DFT results

rhombohedral ZrSeHI (R3m) was studied in PET-MAD-S 1.6+D3(BJ) (machine-learned potential), where its average volume per atom equals 20.9 Å3/atom.
A neutral vacancy on the chlorine sublattice in triclinic LuWO4Cl (P-1) (42-atom cell, μ_i = μ_i(pure element)) was studied in hybrid DFT (HSE06) (remark: doubtful: it includes the strain energy of another functional's geometry), where its E_f equals 3.45 eV.
Within HISS, niobium on the molybdenum site (site 1 of 4) in hexagonal molybdenum ruthenium nitride (Mo3RuN4) (P-6m2) (doped with 5.56% niobium) (remark: doubtful: the cells may differ in a second way, such as a distortion that only some of them made, so their differences needn't come from the stated change) is found to have an electronic DOS in a window of about ±0.4 eV centered on the Fermi energy of 0.298 states/eV per atom.
A neutral Nb vacancy (site 2 of 2) in ZrNb5N6 (R32) (48-atom cell) was studied in DFT (r2SCAN), where its mean outward NN displacement Δr around the defect equals 0.075 angstrom and its maximum change in position of a host atom equals 0.084 angstrom.
A neutral zirconium antisite on the palladium site (site 4 of 4) in tetragonal zirconium palladium germanide (Zr2Pd9Ge) (P4/mmm) (24 atoms/cell) was studied in HISS, where its electronic DOS in a window of about ±0.4 eV centered on the Fermi energy equals 0.258 states/eV per atom.
Within DFT (LDA), triclinic Sr-Ca-Pd-Ir compound Sr4Ca6Pd3Ir (P1) (remark: doubtful: it includes the strain energy of another functional's geometry) is found to have a ΔE_mix vs. C2/m Sr2Ca3Ir2 and C2/m Sr2Ca3Pd2 of -9.342 meV/atom.
Ruthenium on the iridium site in tetragonal barium iridium nickel silicide (BaIrNiSi2) (I-4m2) (1 of 5 replaced) was studied in DFT (PBEsol), where its substitution energy equals 0.29 eV.
Within N12, a thin (10-10)-oriented layer of La-Ru-Zn compound LaRuZn (thickness ≈ 12 Å, indices referred to the ordered cell) is found to have a workfunction of 2.49 eV.
Within DFT (PBEsol), the neutral oxygen self-interstitial in orthorhombic Na3POS3 (Cmc2_1) (32 atoms/cell) is found to have a calculated largest energy gap near the Fermi level of 2.723 eV and a calculated energy gap between occupied and unoccupied states of 2.723 eV.
Within DFT (r2SCAN), a neutral Fe vacancy (site 3 of 3) in Fe7Ga (I4/mmm) (32-atom cell, Ga-rich) is found to have an E_f of 1.71 eV.
Within DFT (r2SCAN), a neutral vacancy on the cadmium sublattice (site 4 of 5) in rhombohedral Cd5Zn3Se2Te6 (R3m) (48 atoms/cell) (remark: doubtful: the moment doesn't fit the electron count, so bands are partly filled on this k-mesh) is found to have a calculated largest energy gap near the Fermi level of 0.349 eV and a calculated energy gap between occupied and unoccupied states of 0.000 eV.
Within DFT (r2SCAN), tetragonal Sc-W-Al compound ScW2Al4 (I4/mmm) is found to have an electronic DOS in a window of about ±0.4 eV centered on the Fermi energy of 0.431 states/eV per atom.
A (100)-oriented surface of tetragonal uranium iridium silicide (UIr2Si2) (P4/nmm) (t_film = 6.1 Å) was studied in rVV10 (remark: not the ground state), where its net magnetization equals 0.45 μB per atom.
Vanadium on the tellurium site in monoclinic KTeOF3 (P2_1) (1 of 4 replaced) was studied in DFT (PBEsol), where its a-axis lattice constant equals 5.738 angstrom, its b equals 5.234 angstrom, its c-axis length equals 7.606 angstrom, its mean distance between the dopant and its 4 nearest neighbours equals 1.812 angstrom and its atomic volume change ΔΩ/Ω_0 equals 1.926 %.
A neutral silver antisite on the phosphorus site in tetragonal NaAg2PS4 (I-42m) (32-atom cell, μ_i = μ_i(pure element)) was studied in hybrid DFT (HSE06) (remark: doubtful: it includes the strain energy of another functional's geometry), where its E_f equals 5.96 eV.
Within DFT (r2SCAN), platinum on the copper site (next to 10 Cu and 2 Ti) in tetragonal Ti-Cu compound TiCu8 (I4/mmm) (1 of 24 replaced) is found to have an electronic DOS in a window of about ±0.4 eV centered on the Fermi energy of 0.585 states/eV per atom.